DFT results

We ran r2SCAN on Rb3OsH7 in Fmm2 and found that its hole effective mass along the b axis is 14 m₀, its hole eff. mass (a direction) is 39 m₀ and its hole effective mass along [001] is 43 m₀.
We ran r2SCAN on TlCr3Se5 in C2/m and found that its effective mass of holes at an angle of 3° to [10−1] is 2.1 m₀, its hole effective mass along the b axis is 3.5 m₀ and its hole effective mass at 24° from the normal to the ab plane is 3.8 m₀.